{"formula": "SnInCu6", "sg": "P4/mmm", "case": "superlattice period 1 + 1", "xc": "vdW-DF3-opt1", "formation energy [eV/atom]": 0.04}
{"formula": "ZnSiSbAs", "sg": "C2", "case": "superlattice period 3 + 3", "xc": "r²SCAN", "formation energy [eV/atom]": -0.12}
{"formula": "WB4", "sg": "Immm", "xc": "rMGGAC", "density of states within about 0.4 eV of the Fermi level [states/eV per atom]": 0.089}
{"formula": "Li2RbTlTeSe", "sg": "Pm", "case": "superlattice period 2 + 2", "xc": "GGA-PBEsol", "remark": "doubtful", "hole mass (harmonic mean over directions) [m_e]": 0.559}
{"formula": "SrAuSnPb", "sg": "Amm2", "case": "1 + 1 superlattice", "xc": "GGA-PBEsol", "density of states within about 0.4 eV of the Fermi level [states/eV per atom]": 0.383}
{"formula": "ordered NiZr0.5Ti0.5", "sg": "Pm", "case": "superlattice period 1 + 1", "xc": "MVS", "density of states within about 0.4 eV of the Fermi level [states/eV per atom]": 0.788}
{"formula": "Zn2SiGeP2Sb2", "sg": "P1", "case": "superlattice period 3 + 3", "xc": "MACE-MPA-0 (machine-learned potential)", "volume [Å³/atom]": 23.8}
{"formula": "Al2Ni2Pd2TiHf", "sg": "P-4m2", "case": "superlattice period 1 + 1", "xc": "HSE", "remark": "doubtful: it includes the strain energy of another functional's geometry", "formation energy [eV/atom]": -0.76}